According to r²SCAN, TiP-type ZrAs has a r2SCAN resistivity of a square wire of width 8 nm at 300 K of 55.4 uOhm cm. At the r²SCAN+rVV10 level, monoclinic BaP₃ in P2₁/c shows an E_f of -0.84 eV/atom. At the r²SCAN level, AlSiSbTe in P3m1 shows an average volume per atom of 31.4 Å³ per atom. According to HSE06, orthorhombic SrHgSiS₄ in Ama2 has a calculated bandgap of 3.00 eV.